DFT results

Mn2CuSbSe4 (Cm, monoclinic) was studied in LDA, where its largest single-site spin moment (m_max) equals 3.734 μ_B.

Mn2Ba3O5F2 (I4/mmm, tetragonal) was studied in r2SCAN, where its largest single-site spin moment (m_max) equals 3.790 μ_B.